DFT results

Sn4Ru (No. 152) by r²SCAN → ΔEf -0.07 eV atom⁻¹
SnZnCdMgS4 (No. 82) by HSE → ΔEf -0.78 eV atom⁻¹